First-principles data

We ran r2SCAN on BaAu2Ga6 (space group P4/mmm) and found that its calculated E_gap with SO coupling is 0.00 eV.

When Y11Pt4Al9 (space group Cmmm) is calculated with r2SCAN, the calculated E_gap with SO coupling is 0.00 eV.

We ran r2SCAN on Zr2Au3Ga (space group Fmmm) and found that its calculated E_gap with SO coupling is 0.00 eV.

We ran HSE06 on Pd3PtSe8 (space group R-3m) and found that its calculated E_gap with SO coupling is 0.00 eV.

When Ba2Sn2Sb3 (space group C2/m) is calculated with r2SCAN+rVV10, the calculated E_gap with SO coupling is 0.00 eV.

We ran HSE06 on Ag2AuBi (space group Cmcm) and found that its calculated E_gap with SO coupling is 0.00 eV.

When CaLaPd2Pt6B2 (space group P6/mmm) is calculated with r2SCAN, the calculated E_gap with SO coupling is 0.00 eV.

When La4PdPTe2 (space group P2/m) is calculated with r2SCAN+rVV10, the calculated E_gap with SO coupling is 0.00 eV.

When La5InTe4 (space group I4/m) is calculated with HSE06, the calculated E_gap with SO coupling is 0.00 eV.

When HfCuZn11 (space group C2/m) is calculated with r2SCAN, the calculated E_gap with SO coupling is 0.00 eV.

We ran r2SCAN on NiFeTe3 (space group P-6c2) and found that its calculated E_gap with SO coupling is 0.00 eV.

When MnNiPtZn (space group I-4m2) is calculated with r2SCAN, the calculated E_gap with SO coupling is 0.00 eV.

When V2Ru3Pt3 (space group Pmmm) is calculated with r2SCAN, the calculated E_gap with SO coupling is 0.00 eV.

We ran HSE06 on KBa4Sb3O12 (space group Im-3m) and found that its calculated E_gap with SO coupling is 3.91 eV.

We ran HSE06 on Y6Ge2SiTe3 (space group C2/m) and found that its calculated E_gap with SO coupling is 0.00 eV.

We ran r2SCAN on Mg2NiAu (space group P4/mmm) and found that its calculated E_gap with SO coupling is 0.00 eV.

When Sc3Zr3RuBi2 (space group P-62m) is calculated with r2SCAN, the calculated E_gap with SO coupling is 0.00 eV.

We ran r2SCAN on YbZr(PO4)2 (space group C2) and found that its calculated E_gap with SO coupling is 0.00 eV.

When Ni2CoTe2 (space group Ibam) is calculated with r2SCAN, the calculated E_gap with SO coupling is 0.00 eV.

When SnTaSe2 (space group P63/mmc) is calculated with HSE06, the calculated E_gap with SO coupling is 0.00 eV.

We ran r2SCAN+rVV10 on FeInUSe3 (space group Cmcm) and found that its calculated E_gap with SO coupling is 0.00 eV.

When Hf4ZrFe5 (space group P4/mmm) is calculated with r2SCAN, the calculated E_gap with SO coupling is 0.00 eV.

We ran r2SCAN+rVV10 on Ba4TeSeI2 (space group P2/m) and found that its calculated E_gap with SO coupling is 0.00 eV.

When Hf3CSe3 (space group P21/m) is calculated with HSE06, the calculated E_gap with SO coupling is 0.00 eV.

We ran r2SCAN on HfZrCuZn (space group P4mm) and found that its calculated E_gap with SO coupling is 0.00 eV.

When Pb5SnBr12 (space group C2/m) is calculated with HSE06, the calculated E_gap with SO coupling is 2.41 eV.

We ran HSE06 on Bi3SbAs4 (space group Pm-3m) and found that its calculated E_gap with SO coupling is 0.00 eV.

We ran r2SCAN on NbV2Pt (space group Ama2) and found that its calculated E_gap with SO coupling is 0.00 eV.

When Au4SnSb3 (space group Pm-3m) is calculated with r2SCAN, the calculated E_gap with SO coupling is 0.00 eV.

We ran r2SCAN on La2Ir5Si4 (space group Fmmm) and found that its calculated E_gap with SO coupling is 0.00 eV.

We ran r2SCAN on Li4Y3ThS8 (space group R-3m) and found that its calculated E_gap with SO coupling is 0.00 eV.

When Hg3SbBr (space group R-3c) is calculated with HSE06, the calculated E_gap with SO coupling is 0.00 eV.